DFT results

Within r²SCAN molecular dynamics, one impact of a neutral 25 eV Cl atom on (100)-oriented Si slab with a 2×1 reconstruction and every dimer atom singly terminated by Cl (along the normal, straight-in line passing 1.91 Å from Si (z = −1.2 Å) and 0.14 Å from Si (z = −2.5 Å), z from the top, slab at 0 K, depth convention positive below the host's highest atom) (remark: the slab is thin for this impact; one trajectory, not a mean) is found to have an instantaneous depth of the bombarding particle 33.3 fs into the trajectory of -0.77 Å, an instantaneous depth of the bombarding particle 38.6 fs into the trajectory of -0.14 Å, an instantaneous depth of the bombarding particle 51.7 fs into the trajectory of 1.18 Å, an instantaneous depth of the bombarding particle 90.5 fs into the trajectory of 1.75 Å, an instantaneous depth of the bombarding particle 257.4 fs into the trajectory of 2.57 Å and an instantaneous depth of the bombarding particle 383.4 fs into the trajectory of 1.98 Å.